DFT results

| Compound | Symmetry | System | Functional | Result |
|---|---|---|---|---|
| yttrium zirconium silicide Y4ZrSi3 | P-31m, #162 | niobium at the zirconium position, substitution level 1/4 | rVV10 | N(E) within ~0.4 eV of E_F 0.770 states/eV per atom |
| cubic FeZrF6 | - | neutral iron vacancy, 32 atoms/cell | r²SCAN+rVV10 | spin polarisation in the vicinity of the Fermi level -100 %; total magnetization of the cell 14 Bohr magnetons; highest spin moment of any atom 4.032 Bohr magnetons |